When the reaction N-H* + MoOCl4 → N-MoOCl3* + HCl on NH/TiN(111) (1 ML, adsorbed at the next-layer N sites) (0.93 nm² periodic slab model) is calculated with r2SCAN+rVV10, the bond distance of the new Mo-N bond in the final state is 2.22 Å. When (cyclopentadienyl)tris(dimethylamido)hafnium adsorbed on a full inhibitor layer of (dimethylamino)dimethyl(octyl)silane (bound by SiMe2(nOct)(NMe2) → SiC11H26N* + CH3*; 1.3 per nm²), less one molecule per cell, on bare W(110) (1.48 nm² cell) is calculated with optB88-vdW//r2SCAN+rVV10 (remark: not checked against measurements; the inhibitors move aside, over an unknown barrier), the adsorption energy for molecular (undissociated) adsorption, negative if favorable is -1.89 eV.